DFT results

Within rev-vdW-DF2, a molecularly adsorbed ethylbenzene layer on molybdenum (110) (1.75 nm² cell, PhEt: ethylbenzene) is found to have a work function at an adsorbate density of 2.3 nm⁻² of 3.38 eV and a layer-averaged Bader charge of the adsorbates at a surface density of 2.3 nm⁻² of -1.09 e. initially bare Cu(100), after adsorbing 7.9 O per nm² (1.01 nm² cell) was studied in RPBE//r²SCAN+rVV10 (remark: r2SCAN+rVV10 missed its lab check on level shifts), where its WF equals 5.02 eV and its work function change relative to the unmodified surface equals 0.68 eV.